Computed values

Crystal & System & Functional & Result \\
\hline
reactant complex of the gas-phase protolysis Cu(acac)2 + HCOOH → Cu(HCOO)(acac) + Hacac & doublet; Hacac: acetylacetone (enol), acac: acetylacetonate & ωB97X-D3(BJ) & d(Cu–O) for the bond broken by the reaction 1.94 Å; Cu-O Mayer bond order (bond broken by the reaction) 1.02; d(H–O) for the bond broken by the reaction 1.00 Å; H-O Mayer bond order (bond broken by the reaction) 0.89; d(Cu–O) for the bond formed by the reaction 2.47 Å; Cu-O MBO (bond formed on reaction) 0.10 \\
gaseous Cu(dmap)⁻ & doublet, anion of: (1-dimethylamino-2-propoxo)copper & ωB97X-D3(BJ) & internuclear separation R(Cu–O) 1.951 Å; internuclear separation R(Cu–N) 2.448 Å; N–Cu–O valence angle 80 degrees \\
the transition state of the gas-phase ligand exchange Cu(P(CH3)3)(acac) + AlH3 → CuH(P(CH3)3) + AlH2(acac) & singlet path, step 2 of 2; acac: acetylacetonate & ωB97X-D3(BJ) & d(Cu–O) for the bond broken by the reaction 2.36 Å; Cu-O Mayer bond order (bond broken by the reaction) 0.07; d(Al–H) for the bond broken by the reaction 1.72 Å; Al-H Mayer bond order (bond broken by the reaction) 0.59; d(Cu–H) for the bond formed by the reaction 1.75 Å; Cu-H MBO (bond formed on reaction) 0.36 \\
gaseous Cu(OH)⁺ & doublet, cation of: hydroxocopper & ωB97X-D3(BJ) & internuclear separation R(Cu–O) 1.821 Å \\